| formula | case | method | remark | E_3 + E_3 − E_N (adsorbed clusters, N the total number of atoms) [eV] |
|---|---|---|---|---|
| 6-atom Sn cluster adsorbed on H-passivated Si(100)-2×1, one H bonded to every dimer atom | lowest-energy geometry found, no chemical reaction with the support | r2SCAN+rVV10 | this method missed its lab check; rests on an intact structure that is metastable against reacting with the surface | 3.84 |